Calculated properties

Task: estimate the RPBE on r2SCAN+rVV10 geometries result for a short-circuited Nb(110)/Hf0.5Zr0.5O2(001)/Nb(110) capacitor with a polar Pca2_1 film (8 cation planes thick, ordered alloy, bcc Nb strained to fit the film, abrupt single-domain model, polarization counted from cubic fluorite) (remark: the same calculation in HSE06 missed its lab check).
Answer: electron barrier (interface that the polarization points away from) 0.98 eV, electron barrier (interface that the polarization points toward) 0.78 eV, hole barrier (interface that the polarization points away from) 3.20 eV and hole barrier (interface that the polarization points toward) 3.39 eV

Q: What does r2SCAN on PBEsol geometries give for randomly distributed substitutional Lu on Al sites in Al2Lu in Fd-3m (5.9 per 100 lattice sites, or 9% of the Al sites)?
A: The rough share of the projected density of states at the Fermi level (on Lu) is 87 % and the rough share of the projected density of states at the Fermi level (on Al) is 13 %.

Q: What does RPBE give for a surface Hf vacancy on Hf/Si-terminated Hf2Si(211) (CuAl2 structure) (ideal cut, lowest-energy termination) (remark: the same calculation in r2SCAN missed its lab check on pure metals' adatoms; its lowest form is Si vacancy plus Si on Hf's site; a lower path may exist; this ideal face wouldn't be stable in equilibrium)?
A: The migration barrier (across [-111]) is 2.84 eV, the activation energy of diffusion, formation plus migration (across [-111], stoichiometric crystal at 300 °C) is 3.39 eV and the migration barrier counted from the lowest metastable state on its path (across [-111]) is 2.67 eV.

Task: estimate the r²SCAN result for wurtzite ZnO with Mg on 33.3% of the cation sites ((0001) film at -1% biaxial strain, one quasi-random Zn32Mg16O48 cell, uniform polarization reversal through the layered hexagonal structure) (remark: not checked against measurements).
Answer: switching barrier 261.8 meV per formula unit and energy of the reversed state relative to the start, with the dopants left in place -0.1 meV per formula unit